Computed values

LiAc2BiO6 (space group P2_1/c, monoclinic) by r2SCAN -> net moment 0.0 μB per atom